First-principles data

Y6Ni2Ge (space group Immm) by r2SCAN -> mean atomic volume 24.8 A^3/atom
Li4US5 (space group No. 87) by r2SCAN -> average Bader charge of Li 0.90 e, average Bader charge of U 2.18 e, average Bader charge of S -1.16 e
BaPdRhO6 (space group No. 149) by HSE06 -> calculated min. direct gap 1.20 eV
Sr2Pt3AlGe4 (space group No. 115) by r2SCAN -> reflectivity (450 nm) 42 %, reflectivity (550 nm) 48 %, reflectivity (633 nm) 52 %, reflectivity (650 nm) 54 %
paraelectric LN (space group No. 167) by r2SCAN -> rigidity modulus 103 GPa, Young modulus 254 GPa, Poisson's coefficient ν 0.23, ρ_calc 4.62 g/cm³, B 159 GPa, elastic anisotropy (universal index) 0.42 [experiment: LiNbO3 (R3c): shear modulus = 68 GPa, Young's modulus = 170 GPa, Poisson's ratio = 0.25, bulk modulus = 112 GPa; LiNbO3 (trigonal 3m, R3c): density = 4.64 g/cm³ (single crystal)]
SrMgF4 (space group I41/a) by HSE06 -> calculated bandgap 9.06 eV
LiTlGeF6 (space group P312) by r2SCAN -> ΔE_f -2.70 eV atom⁻¹
Ba2ScO4 (space group I4/mmm) by r2SCAN -> Sc quadrupolar coupling constant C_Q (absolute value) 5.32 MHz, highest ν_NQR(Sc) 1.14 MHz
Pd6Pt2Al (space group No. 12) by r2SCAN -> Pd 4d electron count per atom (filled states) 9.3, occupied Pd 4d band centre relative to E_F -2.75 eV, Pt 5d electron count per atom (filled states) 9.0, occupied Pt 5d band centre relative to E_F -3.04 eV, Al 3p electron count per atom (filled states) 2.0, occupied Al 3p band centre relative to E_F -4.21 eV
CaGeIrO6 (space group No. 163) by r2SCAN -> rate of change of the band gap with pressure -6.4 meV/GPa, calculated band gap volume deformation potential 0.68 eV, calculated rate of change of the minimum vertical gap with the natural logarithm of volume 0.06 eV, fractional change in magnetic moment per fractional change in volume 0.08, B 107 GPa
GdRhZn (space group No. 62) by r2SCAN -> Zn 3d electron count per atom (filled states) 9.9, occupied Zn 3d band centre relative to E_F -7.24 eV
La7NiRh4 (space group No. 8) by r2SCAN -> elastic stiffness C46 1.4 GPa